compound; case; functional; remark; result
a-InGaZnO (In:Ga:Zn = 3:2:1); "O atom (bonded to 2 In and 1 Ga; 3.12 Å from the defect) at an O vacancy holding one H (charge -1; as H on metal; the missing O was bonded to 2 In and 2 Ga; nearest metals Ga at 1.6 Å, Ga at 1.7 Å, In at 2.5 Å, In at 2.9 Å and In at 3.5 Å)"; r²SCAN; "not checked against measurements; a learned potential made the glass; metals trap two of the electrons, and in HSE06 such forms are almost never as stable as charge +1; includes a lasting rearrangement of the glass; without the cell's charged background, about 0.2 eV higher per unit of positive charge; with the core hole its sign may differ"; "O 1s binding energy shift without final-state effects, relative to the O average in the defect-free film -0.10 eV; O 1s binding energy shift in the initial-state approximation, relative to the same atom without the defect -0.13 eV"
a-InGaZnO (In:Ga:Zn = 10:1:1); "O atom (bonded to 3 In; to 4 In without the defect; 3.29 Å from the defect) at an O vacancy (charge +2; the missing O was bonded to 2 In and 1 Zn; nearest metals In at 2.4 Å, Zn at 2.5 Å, In at 2.6 Å, In at 3.3 Å and In at 3.6 Å)"; r²SCAN; "not checked against measurements; a learned potential made the glass; the structure isn't a minimum in HSE06; includes a lasting rearrangement of the glass; without the cell's charged background, about 0.2 eV higher per unit of positive charge; with the core hole its sign may differ"; "O 1s binding energy shift without final-state effects, relative to the O average in the defect-free film 0.29 eV; O 1s binding energy shift in the initial-state approximation, relative to the same atom without the defect -0.01 eV"
amorphous In-Ga-Zn oxide (In:Ga:Zn = 2:3:1); "O atom (bonded to 3 In and 1 Ga; 2.85 Å from the defect) at an O vacancy holding one H (charge -1; as H on metal; the missing O was bonded to 2 In and 2 Ga; nearest metals In at 1.6 Å, In at 2.1 Å, Ga at 2.2 Å, Ga at 2.3 Å and Zn at 3.4 Å)"; r²SCAN; "not checked against measurements; a learned potential made the glass; metals trap two of the electrons, and in HSE06 such forms are almost never as stable as charge +1; without the cell's charged background, about 0.2 eV higher per unit of positive charge; with the core hole its sign may differ"; "O 1s binding energy shift without final-state effects, relative to the O average in the defect-free film -0.26 eV; O 1s binding energy shift in the initial-state approximation, relative to the same atom without the defect -0.11 eV"
amorphous In-Ga oxide (In:Ga = 1:5); "O atom (bonded to 2 In and 1 Ga; 3.80 Å from the defect) at an O vacancy with one H 4.1 Å away (charge +1; as H on metal; the missing O was bonded to 3 Ga; the metals nearest to the vacant site are Ga at 2.2 Å, Ga at 2.6 Å, Ga at 2.9 Å, Ga at 3.1 Å and Ga at 3.1 Å)"; r²SCAN; "not checked against measurements; a learned potential made the glass; without the cell's charged background, about 0.2 eV higher per unit of positive charge; with the core hole its sign may differ"; "O 1s binding energy shift without final-state effects, relative to the O average in the defect-free film -0.12 eV; O 1s binding energy shift in the initial-state approximation, relative to the same atom without the defect -0.11 eV"
amorphous indium zinc oxide with an atomic In:Zn ratio of 1:5; "O atom (bonded to 2 In and 2 Zn; 2.90 Å from the defect) at an O vacancy holding one H (charge -1; as H on metal; the missing O was bonded to 4 Zn; nearest metals Zn at 1.9 Å, Zn at 1.9 Å, Zn at 2.0 Å, Zn at 2.5 Å and In at 3.0 Å)"; r²SCAN; "not checked against measurements; a learned potential made the glass; it may ionize in a larger cell; metals trap two of the electrons, and in HSE06 such forms are almost never as stable as charge +1; without the cell's charged background, about 0.2 eV higher per unit of positive charge; with the core hole its sign may differ"; "O 1s binding energy shift without final-state effects, relative to the O average in the defect-free film -0.08 eV; O 1s binding energy shift in the initial-state approximation, relative to the same atom without the defect -0.03 eV"
amorphous In-Ga-Zn oxide (In:Ga:Zn = 1:1:4); "O atom (bonded to 4 Zn; 2.90 Å from the defect) at interstitial H (charge -1; as H on metal; nearest metals Zn at 1.6 Å, Zn at 1.7 Å, In at 2.9 Å, In at 2.9 Å and Zn at 3.0 Å)"; r²SCAN; "not checked against measurements; a learned potential made the glass; usually not the lowest form at this charge; without the cell's charged background, about 0.2 eV higher per unit of positive charge; with the core hole its sign may differ"; "O 1s binding energy shift without final-state effects, relative to the O average in the defect-free film -0.35 eV; O 1s binding energy shift in the initial-state approximation, relative to the same atom without the defect 0.04 eV"
amorphous Ga2O3; "O atom (bonded to 2 Ga; to 3 Ga without the defect; 1.91 Å from the defect) at interstitial H (charge +1; as a hydroxyl; nearest metals Ga at 2.4 Å, Ga at 2.5 Å, Ga at 2.5 Å, Ga at 2.6 Å and Ga at 3.0 Å)"; r²SCAN; "not checked against measurements; a learned potential made the glass; without the cell's charged background, about 0.2 eV higher per unit of positive charge; with the core hole its sign may differ"; "O 1s binding energy shift without final-state effects, relative to the O average in the defect-free film -0.06 eV; O 1s binding energy shift in the initial-state approximation, relative to the same atom without the defect -0.07 eV"
amorphous gallium zinc oxide with an atomic Ga:Zn ratio of 5:1; "O atom (bonded to 2 Ga and 1 Zn; 3.14 Å from the defect) at interstitial H (charge -1; as a hydroxyl; nearest metals Ga at 2.4 Å, Ga at 2.5 Å, Zn at 2.8 Å, Ga at 2.9 Å and Ga at 3.0 Å)"; r²SCAN; "not checked against measurements; a learned potential made the glass; metals trap two of the electrons; includes a lasting rearrangement of the glass; without the cell's charged background, about 0.2 eV higher per unit of positive charge; with the core hole its sign may differ"; "O 1s binding energy shift without final-state effects, relative to the O average in the defect-free film -0.35 eV; O 1s binding energy shift in the initial-state approximation, relative to the same atom without the defect -0.08 eV"
amorphous Ga-Zn oxide (Ga:Zn = 2:1); "O atom (bonded to 2 Ga and 1 Zn; 3.85 Å from the defect) (the lower in shift of 2 such) at interstitial H (charge +1; as a hydroxyl; nearest metals Zn at 2.4 Å, Zn at 2.5 Å, Ga at 2.6 Å, Zn at 2.7 Å and Ga at 3.0 Å)"; r²SCAN; "not checked against measurements; a learned potential made the glass; includes a lasting rearrangement of the glass; without the cell's charged background, about 0.2 eV higher per unit of positive charge; with the core hole its sign may differ"; "O 1s binding energy shift without final-state effects, relative to the O average in the defect-free film -0.10 eV; O 1s binding energy shift in the initial-state approximation, relative to the same atom without the defect 0.28 eV"
amorphous In-Ga-Zn oxide (In:Ga:Zn = 3:1:1); "O atom (neighbours Zn at 1.99 Å (which has 4 O), In at 2.15 Å (5 O), In at 2.15 Å (5 O), In at 2.17 Å (6 O); 2.56 Å from the defect) at an O vacancy (charge 0; the missing O was bonded to 4 In; nearest metals In at 1.8 Å, In at 2.1 Å, In at 2.4 Å, In at 2.6 Å and In at 3.8 Å)"; r²SCAN; "not checked against measurements; a learned potential made the glass; with the core hole its sign may differ"; "O 1s binding energy shift without final-state effects, relative to the O average in the defect-free film 0.29 eV; O 1s binding energy shift in the initial-state approximation, relative to the same atom without the defect 0.37 eV"
a-InGaZnO (In:Ga:Zn = 1:3:6); O atom (neighbours Ga at 1.81 Å (which has 4 O), Zn at 1.92 Å (4 O), Zn at 1.97 Å (4 O)), sample 8, generated by quenching, no defect introduced; r²SCAN; "not checked against measurements; a learned potential made the glass"; O 1s binding energy shift without final-state effects, relative to the O average in the defect-free film -0.24 eV
amorphous In-Ga-Zn oxide (In:Ga:Zn = 5:1:6); "O atom (bonded to 3 In and 1 Zn; 3.51 Å from the defect) at an O vacancy (charge +2; the missing O was bonded to 4 Zn; nearest metals Zn at 2.0 Å, Zn at 2.1 Å, Zn at 2.1 Å, Zn at 2.3 Å and Ga at 3.3 Å)"; r²SCAN; "not checked against measurements; a learned potential made the glass; without the cell's charged background, about 0.2 eV higher per unit of positive charge; with the core hole its sign may differ"; "O 1s binding energy shift without final-state effects, relative to the O average in the defect-free film -0.19 eV; O 1s binding energy shift in the initial-state approximation, relative to the same atom without the defect -0.34 eV"
amorphous InGaZnO4; "O atom (bonded to 2 In and 1 Ga; to 2 In, 1 Ga and 1 Zn without the defect; 2.52 Å from the defect) at an O vacancy with one H 4.1 Å away (charge -1; as H on metal; the missing O was bonded to 2 Ga and 1 Zn; the metals nearest to the vacant site are In at 2.0 Å, In at 2.1 Å, In at 2.4 Å, Ga at 2.8 Å and Ga at 3.5 Å)"; r²SCAN; "not checked against measurements; a learned potential made the glass; it may ionize in a larger cell; metals trap two of the electrons, and in HSE06 such forms are almost never as stable as charge +1; without the cell's charged background, about 0.2 eV higher per unit of positive charge; with the core hole its sign may differ"; "O 1s binding energy shift without final-state effects, relative to the O average in the defect-free film -0.35 eV; O 1s binding energy shift in the initial-state approximation, relative to the same atom without the defect -0.88 eV"
amorphous In-Ga oxide (In:Ga = 2:1); "O atom (bonded to 4 In; 3.84 Å from the defect) at interstitial H (charge -1; as H on metal; nearest metals In at 1.9 Å, In at 1.9 Å, Ga at 2.6 Å, In at 3.2 Å and Ga at 3.3 Å)"; r²SCAN; "not checked against measurements; a learned potential made the glass; usually not the lowest form at this charge; includes a lasting rearrangement of the glass; without the cell's charged background, about 0.2 eV higher per unit of positive charge; with the core hole its sign may differ"; "O 1s binding energy shift without final-state effects, relative to the O average in the defect-free film -0.38 eV; O 1s binding energy shift in the initial-state approximation, relative to the same atom without the defect -0.13 eV"
amorphous indium zinc oxide with an atomic In:Zn ratio of 1:3; "O atom (bonded to 1 In and 3 Zn; to 4 Zn without the defect; 2.59 Å from the defect) at two interstitial H from a split H2 (charge 0; as one H on metal and a hydroxyl; the metals nearest to either H are Zn at 1.6 Å, Zn at 1.7 Å, Zn at 2.5 Å, Zn at 2.5 Å and In at 2.7 Å)"; r²SCAN; "not checked against measurements; a learned potential made the glass; includes a lasting rearrangement of the glass; with the core hole its sign may differ"; "O 1s binding energy shift without final-state effects, relative to the O average in the defect-free film 0.43 eV; O 1s binding energy shift in the initial-state approximation, relative to the same atom without the defect -0.22 eV"
a-InGaZnO (In:Ga:Zn = 1:2:1); "O atom (neighbours Ga at 1.79 Å (which has 4 O), Zn at 1.94 Å (4 O), Ga at 2.00 Å (4 O); 2.64 Å from the defect) at interstitial H (charge -1; as H on metal; nearest metals Ga at 1.6 Å, Ga at 2.7 Å, Zn at 2.7 Å, Zn at 3.0 Å and Zn at 3.3 Å)"; r²SCAN; "not checked against measurements; a learned potential made the glass; usually not the lowest form at this charge; without the cell's charged background, about 0.2 eV higher per unit of positive charge; with the core hole its sign may differ"; "O 1s binding energy shift without final-state effects, relative to the O average in the defect-free film -0.16 eV; O 1s binding energy shift in the initial-state approximation, relative to the same atom without the defect -0.88 eV"
amorphous In-Zn oxide (In:Zn = 2:1); "O atom (bonded to 1 In and 3 Zn; 2.98 Å from the defect) at an O vacancy holding one H (charge +1; as H on metal; the missing O was bonded to 1 In and 2 Zn; nearest metals Zn at 1.9 Å, In at 1.9 Å, Zn at 2.4 Å, In at 3.4 Å and In at 3.5 Å)"; r²SCAN; "not checked against measurements; a learned potential made the glass; without the cell's charged background, about 0.2 eV higher per unit of positive charge; with the core hole its sign may differ"; "O 1s binding energy shift without final-state effects, relative to the O average in the defect-free film 0.61 eV; O 1s binding energy shift in the initial-state approximation, relative to the same atom without the defect 0.10 eV"
amorphous indium zinc oxide with an atomic In:Zn ratio of 5:1; "O atom (bonded to 4 In; 3.53 Å from the defect) at interstitial H (charge -1; as H on metal; nearest metals In at 1.9 Å, In at 2.0 Å, In at 2.9 Å, In at 3.1 Å and In at 3.3 Å)"; r²SCAN; "not checked against measurements; a learned potential made the glass; usually not the lowest form at this charge; includes a lasting rearrangement of the glass; without the cell's charged background, about 0.2 eV higher per unit of positive charge; with the core hole its sign may differ"; "O 1s binding energy shift without final-state effects, relative to the O average in the defect-free film -0.06 eV; O 1s binding energy shift in the initial-state approximation, relative to the same atom without the defect 0.14 eV"
amorphous In-Zn oxide (In:Zn = 1:2); "O atom (bonded to 2 In and 2 Zn; 3.55 Å from the defect) at an O vacancy (charge +2; the missing O was bonded to 2 In and 2 Zn; nearest metals In at 2.4 Å, In at 2.4 Å, Zn at 2.5 Å, Zn at 2.5 Å and Zn at 2.8 Å)"; r²SCAN; "not checked against measurements; a learned potential made the glass; includes a lasting rearrangement of the glass; without the cell's charged background, about 0.2 eV higher per unit of positive charge; with the core hole its sign may differ"; "O 1s binding energy shift without final-state effects, relative to the O average in the defect-free film -0.36 eV; O 1s binding energy shift in the initial-state approximation, relative to the same atom without the defect 0.13 eV"
a-InGaZnO (In:Ga:Zn = 2:1:3); "O atom (bonded to 2 In and 1 Zn; 3.24 Å from the defect) at an O vacancy holding one H (charge -1; as H on metal; the missing O was bonded to 3 In; nearest metals In at 2.1 Å, In at 2.6 Å, In at 2.6 Å, Ga at 2.6 Å and Ga at 3.1 Å)"; r²SCAN; "not checked against measurements; a learned potential made the glass; the structure isn't a minimum in HSE06; it may ionize in a larger cell; metals trap two of the electrons, and in HSE06 such forms are almost never as stable as charge +1; without the cell's charged background, about 0.2 eV higher per unit of positive charge; with the core hole its sign may differ"; "O 1s binding energy shift without final-state effects, relative to the O average in the defect-free film -0.21 eV; O 1s binding energy shift in the initial-state approximation, relative to the same atom without the defect 0.02 eV"
amorphous indium gallium oxide with an atomic In:Ga ratio of 1:1; "O atom (bonded to 1 In and 2 Ga; 3.95 Å from the defect) at interstitial H (charge -1; as a hydroxyl; nearest metals In at 2.4 Å, Ga at 2.4 Å, Ga at 2.5 Å, Ga at 2.8 Å and Ga at 3.1 Å)"; r²SCAN; "not checked against measurements; a learned potential made the glass; it may ionize in a larger cell; metals trap two of the electrons, and in HSE06 such forms are almost never as stable as charge +1; without the cell's charged background, about 0.2 eV higher per unit of positive charge; with the core hole its sign may differ"; "O 1s binding energy shift without final-state effects, relative to the O average in the defect-free film 0.49 eV; O 1s binding energy shift in the initial-state approximation, relative to the same atom without the defect -0.16 eV"
amorphous indium gallium oxide with an atomic In:Ga ratio of 1:2; "O atom (bonded to 3 Ga; 3.84 Å from the defect) at interstitial H (charge -1; as H on metal; nearest metals Ga at 1.6 Å, In at 1.9 Å, Ga at 2.9 Å, Ga at 3.3 Å and In at 3.6 Å)"; r²SCAN; "not checked against measurements; a learned potential made the glass; usually not the lowest form at this charge; without the cell's charged background, about 0.2 eV higher per unit of positive charge; with the core hole its sign may differ"; "O 1s binding energy shift without final-state effects, relative to the O average in the defect-free film 0.01 eV; O 1s binding energy shift in the initial-state approximation, relative to the same atom without the defect -0.03 eV"
amorphous gallium zinc oxide with an atomic Ga:Zn ratio of 1:1; "O atom (bonded to 2 Ga and 1 Zn; 2.84 Å from the defect) at interstitial H (charge -1; as H on metal; nearest metals Zn at 1.7 Å, Zn at 1.8 Å, Ga at 3.0 Å, Ga at 3.1 Å and Ga at 3.1 Å)"; r²SCAN; "not checked against measurements; a learned potential made the glass; usually not the lowest form at this charge; without the cell's charged background, about 0.2 eV higher per unit of positive charge; with the core hole its sign may differ"; "O 1s binding energy shift without final-state effects, relative to the O average in the defect-free film -0.18 eV; O 1s binding energy shift in the initial-state approximation, relative to the same atom without the defect -0.29 eV"
a-InGaZnO (In:Ga:Zn = 1:4:1); "O atom (bonded to 1 In and 2 Ga; to 2 In and 2 Ga without the defect; 2.84 Å from the defect) at interstitial H (charge -1; as a hydroxyl; nearest metals Ga at 2.4 Å, Ga at 2.5 Å, In at 2.5 Å, Ga at 3.3 Å and Ga at 3.5 Å)"; r²SCAN; "not checked against measurements; a learned potential made the glass; the structure isn't a minimum in HSE06; metals trap two of the electrons, and in HSE06 such forms are almost never as stable as charge +1; includes a lasting rearrangement of the glass; without the cell's charged background, about 0.2 eV higher per unit of positive charge; with the core hole its sign may differ"; "O 1s binding energy shift without final-state effects, relative to the O average in the defect-free film -0.10 eV; O 1s binding energy shift in the initial-state approximation, relative to the same atom without the defect -0.40 eV"
a-InGaZnO (In:Ga:Zn = 5:1:3); "O atom (bonded to 2 In, 1 Ga and 1 Zn; 2.63 Å from the defect) at an O vacancy holding one H (charge -1; as H on metal; the missing O was bonded to 2 In, 1 Ga and 1 Zn; nearest metals Ga at 1.8 Å, In at 2.1 Å, In at 2.2 Å, Zn at 2.2 Å and In at 3.5 Å)"; r²SCAN; "not checked against measurements; a learned potential made the glass; it may ionize in a larger cell; metals trap two of the electrons, and in HSE06 such forms are almost never as stable as charge +1; without the cell's charged background, about 0.2 eV higher per unit of positive charge; with the core hole its sign may differ"; "O 1s binding energy shift without final-state effects, relative to the O average in the defect-free film 0.55 eV; O 1s binding energy shift in the initial-state approximation, relative to the same atom without the defect -0.08 eV"
amorphous gallium zinc oxide with an atomic Ga:Zn ratio of 1:2; "O atom (bonded to 4 Zn; 3.13 Å from the defect) at an O vacancy (charge +2; the missing O was bonded to 1 Ga and 2 Zn; nearest metals Zn at 2.0 Å, Ga at 2.0 Å, Zn at 2.2 Å, Ga at 3.2 Å and Zn at 3.2 Å)"; r²SCAN; "not checked against measurements; a learned potential made the glass; includes a lasting rearrangement of the glass; without the cell's charged background, about 0.2 eV higher per unit of positive charge; with the core hole its sign may differ"; "O 1s binding energy shift without final-state effects, relative to the O average in the defect-free film 0.32 eV; O 1s binding energy shift in the initial-state approximation, relative to the same atom without the defect -0.03 eV"
amorphous In-Ga-Zn oxide (In:Ga:Zn = 4:1:1); "O atom (bonded to 4 In; 3.18 Å from the defect) at an O vacancy holding two H (charge +2; as one H on metal and a hydroxyl; the missing O was bonded to 3 In; nearest metals In at 2.1 Å, In at 2.1 Å, In at 2.2 Å, In at 3.0 Å and In at 3.5 Å)"; r²SCAN; "not checked against measurements; a learned potential made the glass; the structure isn't a minimum in HSE06; without the cell's charged background, about 0.2 eV higher per unit of positive charge; with the core hole its sign may differ"; "O 1s binding energy shift without final-state effects, relative to the O average in the defect-free film 0.26 eV; O 1s binding energy shift in the initial-state approximation, relative to the same atom without the defect 0.10 eV"
a-InGaZnO (In:Ga:Zn = 1:3:2); "O atom (bonded to 3 Ga; 2.09 Å from the defect) at an O vacancy with one H 3.9 Å away (charge -1; as H on metal; the missing O was bonded to 1 Ga and 3 Zn; the metals nearest to the vacant site are Ga at 1.6 Å, Zn at 1.6 Å, Ga at 2.0 Å, Ga at 3.2 Å and Ga at 3.3 Å)"; r²SCAN; "not checked against measurements; a learned potential made the glass; it may ionize in a larger cell; metals trap two of the electrons, and in HSE06 such forms are almost never as stable as charge +1; without the cell's charged background, about 0.2 eV higher per unit of positive charge; with the core hole its sign may differ"; "O 1s binding energy shift without final-state effects, relative to the O average in the defect-free film 0.35 eV; O 1s binding energy shift in the initial-state approximation, relative to the same atom without the defect -0.07 eV"
amorphous In-Ga-Zn oxide (In:Ga:Zn = 3:1:2); "O atom (bonded to 3 In and 1 Ga; 2.76 Å from the defect) at an O vacancy (charge +2; the missing O was bonded to 1 In, 1 Ga and 1 Zn; nearest metals Zn at 1.8 Å, Ga at 2.0 Å, In at 2.6 Å, In at 3.3 Å and In at 3.4 Å)"; r²SCAN; "not checked against measurements; a learned potential made the glass; the structure isn't a minimum in HSE06; without the cell's charged background, about 0.2 eV higher per unit of positive charge; with the core hole its sign may differ"; "O 1s binding energy shift without final-state effects, relative to the O average in the defect-free film 0.86 eV; O 1s binding energy shift in the initial-state approximation, relative to the same atom without the defect 0.16 eV"
amorphous In-Ga-Zn oxide (In:Ga:Zn = 2:1:2); "O atom (bonded to 3 In and 1 Zn; 2.45 Å from the defect) at an O vacancy with one H 2.1 Å away (charge -1; as H on metal; the missing O was bonded to 3 In and 1 Zn; the metals nearest to the vacant site are Zn at 1.7 Å, In at 1.7 Å, In at 2.1 Å, In at 2.6 Å and Zn at 3.6 Å)"; r²SCAN; "not checked against measurements; a learned potential made the glass; it may ionize in a larger cell; metals trap two of the electrons, and in HSE06 such forms are almost never as stable as charge +1; without the cell's charged background, about 0.2 eV higher per unit of positive charge; with the core hole its sign may differ"; "O 1s binding energy shift without final-state effects, relative to the O average in the defect-free film -0.14 eV; O 1s binding energy shift in the initial-state approximation, relative to the same atom without the defect -0.57 eV"
a-InGaZnO (In:Ga:Zn = 2:1:1); "O atom (bonded to 2 In and 1 Ga; 3.41 Å from the defect) at an O vacancy with one H 2.3 Å away (charge -1; as H on metal; the missing O was bonded to 1 In and 2 Ga; the metals nearest to the vacant site are Ga at 1.7 Å, In at 1.7 Å, Ga at 2.2 Å, Zn at 3.2 Å and In at 3.2 Å)"; r²SCAN; "not checked against measurements; a learned potential made the glass; it may ionize in a larger cell; metals trap two of the electrons, and in HSE06 such forms are almost never as stable as charge +1; without the cell's charged background, about 0.2 eV higher per unit of positive charge; with the core hole its sign may differ"; "O 1s binding energy shift without final-state effects, relative to the O average in the defect-free film -0.13 eV; O 1s binding energy shift in the initial-state approximation, relative to the same atom without the defect 0.05 eV"
amorphous indium gallium oxide with an atomic In:Ga ratio of 3:1; "O atom (bonded to 4 In; 2.98 Å from the defect) at interstitial H (charge -1; as a hydroxyl; nearest metals In at 2.6 Å, In at 2.6 Å, In at 2.7 Å, In at 2.7 Å and In at 3.1 Å)"; r²SCAN; "not checked against measurements; a learned potential made the glass; metals trap two of the electrons, and in HSE06 such forms are almost never as stable as charge +1; includes a lasting rearrangement of the glass; without the cell's charged background, about 0.2 eV higher per unit of positive charge; with the core hole its sign may differ"; "O 1s binding energy shift without final-state effects, relative to the O average in the defect-free film 0.35 eV; O 1s binding energy shift in the initial-state approximation, relative to the same atom without the defect 0.06 eV"